Y2TaN3O [Immm], on the lattice of La2TaN3O by DFT (r2SCAN) → average nearest-neighbor distance ⟨dNN⟩ 2.127 angstrom, mean first-shell distance ⟨R⟩ for the Y site 2.270 angstrom
Ta3W2Mo4 [P-3m1] by MACE-MPA-0 (machine-learned potential) → elastic stiffness constant C44 140.2 GPa, ν_VRH 0.343, polycrystalline longitudinal sound velocity 5.697 km/s, shear sound speed (polycrystalline) 2.785 km/s, Debye temperature derived from elastic moduli 365.8 K